Computed values

| compound | space group | system | functional | remark | result |
|---|---|---|---|---|---|
| tetragonal Ba2Ag2ZnO2S2 | #139 | - | r2SCAN+D3(BJ) | without LO-TO splitting | top optical phonon 418 cm⁻¹ |
| trigonal Cs2FeF6 (cesium iron fluoride) | #164 | (10-10)-layered antiferromagnetic order | r²SCAN | - | net moment 0.0 μB per atom |
| zinc-blende aluminum nitride | - | sheared by +3% between the [110] and [001] axes | DFT-LDA | - | hole mass (harmonic mean over directions) 0.704 m_e; energy relative to the unstrained cell 5.426 meV/atom; shear stress 5.673 GPa |
| orthorhombic Ca2ScBiSn2O9 | #65 | - | GGA-PBEsol | - | theoretical band gap 2.1 eV |